First-principles data

monoclinic NaCl5 in Cm, no. 8 by r²SCAN + SOC -> hole-band spin splitting 0.00 meV, energy separation of the spin-split conduction bands 0.00 meV
trigonal SnPb2Rb3Cl9 in P-3m1, no. 164 by r²SCAN + SOC -> hole-band spin splitting 0.00 meV, valence-band spin-splitting constant 0.00 eV Å, conduction-band split-off energy 1.36 eV, energy separation of the spin-split conduction bands 0.00 meV, conduction band spin splitting parameter αc 0.00 eV Å
BaIn2Se4 in Fddd by r²SCAN + SOC -> hole-band spin splitting 0.00 meV, valence-band spin-splitting constant 0.00 eV Å, energy separation of the spin-split conduction bands 0.00 meV, conduction band spin splitting parameter αc 0.00 eV Å
antiperovskite Li3OBr in Pm-3m, no. 221 by r²SCAN + SOC -> hole-band spin splitting 0.00 meV, valence-band spin-splitting constant 0.00 eV Å, energy separation of the spin-split conduction bands 0.00 meV, conduction band spin splitting parameter αc 0.00 eV Å
SeO2 in P212121 by r²SCAN + SOC -> hole-band spin splitting 13 meV, energy separation of the spin-split conduction bands 82 meV
monoclinic C10H10F2N2O4 in P21, no. 4 by r²SCAN + SOC -> hole-band spin splitting 1 meV, energy separation of the spin-split conduction bands 0.00 meV
monoclinic Pt2MgK2O6 in C2/m, no. 12 by r²SCAN + SOC -> hole-band spin splitting 0.00 meV, valence-band spin-splitting constant 0.00 eV Å, energy separation of the spin-split conduction bands 0.00 meV, conduction band spin splitting parameter αc 0.00 eV Å
monoclinic C16H14N2O in P21/m, no. 11 by r²SCAN + SOC -> hole-band spin splitting 0.00 meV, valence-band spin-splitting constant 0.00 eV Å, energy separation of the spin-split conduction bands 0.00 meV, conduction band spin splitting parameter αc 0.00 eV Å
monoclinic Nb2OF8 in P2/c, no. 13 by r²SCAN + SOC -> hole-band spin splitting 0.00 meV, valence-band spin-splitting constant 0.00 eV Å, energy separation of the spin-split conduction bands 0.00 meV, conduction band spin splitting parameter αc 0.00 eV Å
triclinic C12H28O4P2PtS4 in P-1, no. 2 by r²SCAN + SOC -> hole-band spin splitting 0.00 meV, valence-band spin-splitting constant 0.00 eV Å, energy separation of the spin-split conduction bands 0.00 meV, conduction band spin splitting parameter αc 0.00 eV Å
triclinic C5H4N2O3S2 in P-1, no. 2 by r²SCAN + SOC -> hole-band spin splitting 0.00 meV, valence-band spin-splitting constant 0.00 eV Å, energy separation of the spin-split conduction bands 0.00 meV, conduction band spin splitting parameter αc 0.00 eV Å
orthorhombic SrTlPS4 in Pnma, no. 62 by r²SCAN + SOC -> hole-band spin splitting 0.00 meV, valence-band spin-splitting constant 0.00 eV Å, energy separation of the spin-split conduction bands 0.00 meV, conduction band spin splitting parameter αc 0.00 eV Å
tetragonal Zn4AsNBr2 in I-4, no. 82 by r²SCAN + SOC -> hole-band spin splitting 0.00 meV, energy separation of the spin-split conduction bands 0.00 meV
trigonal ZrCaCl6 in P-31c, no. 163 by r²SCAN + SOC -> hole-band spin splitting 0.00 meV, valence-band spin-splitting constant 0.00 eV Å, energy separation of the spin-split conduction bands 0.00 meV, conduction band spin splitting parameter αc 0.00 eV Å
monoclinic C10H8B2N4F4 in C2/m, no. 12 by r²SCAN + SOC -> hole-band spin splitting 0.00 meV, valence-band spin-splitting constant 0.00 eV Å, energy separation of the spin-split conduction bands 0.00 meV, conduction band spin splitting parameter αc 0.00 eV Å
cubic K2RbP in Fm-3m, no. 225 by r²SCAN + SOC -> hole-band spin splitting 0.00 meV, valence-band spin-splitting constant 0.00 eV Å, energy separation of the spin-split conduction bands 0.00 meV, conduction band spin splitting parameter αc 0.00 eV Å